Computed values

With HSE06-D3(BJ) on r2SCAN+rVV10 geometries, we obtain for an anti-aligned van der Waals bilayer of ZrSe₂ with an AbC bottom layer and a CbA top layer (P_⊥ = 1 GPa, sites bottom → top, anions uppercase) (remark: not checked against measurements; sensitive to the layer spacing, which this method didn't relax) an enthalpy relative to the AbC AcB stacking configuration of 152.58 meV per unit cell.
Calculations on Pca2₁ Hf₀.₅Zr₀.₅O₂ with 12.5% In on cation sites, compensated by vacancies on 3.12% of O sites (cell and ions relaxed to zero stress, single Hf₁₄Zr₁₄In₄O₆₂ SQS cell) with HSE (remark: not checked against measurements) yield a tr(ε_∞)/3 of 4.45.
Calculations on one Ar atom on free-standing pristine monolayer 1H-WS2 with RPBE-D3(0) on r2SCAN+rVV10 geometries (remark: r2SCAN+rVV10 missed its lab check on the few such cases measured) yield a physisorption energy (negative if bound) of -0.109 eV.
Calculations on polar orthorhombic (Pca21) Hf0.5Zr0.5O2 with Sc on 6.25% of the cation sites and compensating vacancies on 1.56% of the O sites ((111) film at +3% biaxial strain, one quasi-random Hf15Zr15Sc2O63 cell, lowest unconstrained path found for polarization reversal in 32 formula units) with GGA-PBEsol (remark: not checked against measurements) yield a ferroelectric switching barrier of 13.8 meV per formula unit.